Computed values

Compound & System & Functional & Maximum force opposing ejection of the Ga atom [eV/Å] & Height gained by the gallium atom at the force maximum [Å] & θ_exit (from the surface normal, as the Ga comes clear) [deg] & Tangential kinetic energy of the gallium atom as it breaks free of the surface [eV] & Kinetic energy of the substrate when Ga clears the surface [eV] & Δr_max of the slab atoms as the ejected Ga comes clear [Å] \\
\hline
GaSb(110) surface without adsorbates & recoil ejection of Ga from the surface, 1.58 nm² slab at 0 K, Ga launched at 5.505 eV along the outward normal from 0.77 Å below the top atom, 3 bonds to substrate Sb, single run & r²SCAN molecular dynamics & 2.02 & 0.92 & 6 & 0.01 & 0.17 & 0.81 \\